Computed values

DFT (r2SCAN) run on In6Se5S, sheet, -1% biaxial strain in its plane finished: electron affinity = 4.14 eV
HSEsol run on ScSbSTe2, freestanding sheet (remark: doubtful) finished: electron affinity = 4.35 eV
RPBE run on In2SbI, freestanding sheet (remark: doubtful) finished: electron affinity = 2.56 eV
DFT-PBEsol run on Mo2WS4TeSe, freestanding sheet, isotropic in-plane strain of +1.5% (remark: doubtful) finished: electron affinity = 3.83 eV
DFT (r2SCAN) run on ordered W0.5Mo0.5Se2, freestanding sheet finished: electron affinity = 3.86 eV
DFT (LDA) run on WSSe, freestanding sheet (remark: doubtful) finished: electron affinity = 4.20 eV
DFT-PBE run on VS2, freestanding sheet finished: electron affinity = 5.89 eV
DFT (LDA) run on ordered Sb2Se1.5Te1.5, freestanding sheet, isotropic in-plane strain of -1.5% finished: electron affinity = 4.68 eV
HSE06@PBE run on WTe2, sheet finished: electron affinity = 3.29 eV
DFT (LDA) run on Sb2OS2, sheet finished: electron affinity = 3.74 eV
PBEsol+SOC run on ordered W0.5Mo0.5S1.25Se0.75, freestanding sheet (remark: doubtful) finished: electron affinity = 3.93 eV
DFT (LDA) run on BiSbSeTe2, sheet finished: electron affinity = 4.62 eV
HSE06@PBE run on PbPSe3, sheet finished: electron affinity = 3.75 eV
PBE+SOC run on InBiSe3, freestanding sheet, isotropic in-plane strain of -0.8% (remark: doubtful) finished: electron affinity = 5.23 eV
DFT-PBE run on ordered Ge0.5Sn0.5Se2, freestanding sheet, isotropic in-plane strain of +0.8% finished: electron affinity = 5.58 eV
DFT-PBE run on GeSe, freestanding sheet finished: electron affinity = 3.39 eV